## Zr₄TaNbSi₄ in P4/m, No. 83
MS-B86bl results
E_form: -0.8 eV/atom

## (100) Cu₈Sb surface in I4/mmm, No. 139, slab thickness = 7.8 Å
r2SCAN results
remark: doubtful
workfunction: 4.3 eV

## CaMgSc2Zn4 in R-3m
TASK results
theoretical band-gap energy: 0.0 eV

## (11-20) Pt₂CuZn surface in R-3m, No. 166, slab thickness = 6.9 Å
optB88-vdW results
workfunction: 4.9 eV

## (001) SrN surface in C2/m, No. 12, slab thickness = 13.3 Å
r2SCAN results
workfunction: 1.7 eV

## In₂GaAs₂Sb in I-4m2, No. 119
r2SCAN results
theoretical band-gap energy: 0.0 eV

## Ca₂BiF in P2₁/c, No. 14
HSE06 results
shortest interatomic distance: 2.288 Å

## (100) BaSr₂CaSb₂O surface in I4mm, No. 107, slab thickness = 9.9 Å
MACE-MPA-0 (machine-learned potential) results
specific surface energy: 0.5 J/m²

## TaS₂ in R-3m, No. 166, point defect W_Ta, 1 out of 8
r2SCAN+D3(BJ) results
a: 3.347 Å
unit-cell parameter c: 36.02 Å
mean dopant-site bond length (CN = 6): 2.435 Å
relative change in mean atomic volume: -0.945 %

## Pt₂Ni in I4₁/amd, No. 141
vdW-DF-C09 results
DOS near E_F (about ±0.4 eV): 1.513 states/eV per atom
spin polarisation of the electronic states near the Fermi level: -32.40 %
maximum local spin moment: 0.724 μB

## Ti₂SbTe₂ in R-3m, No. 166, nanosheet, 1L
r2SCAN+D3(BJ) results
cleaving energy: 0.5 J/m²

## ScWO4 in Cmmm, (010) surface, 10.4 Å film
PBEsol results
workfunction: 4.3 eV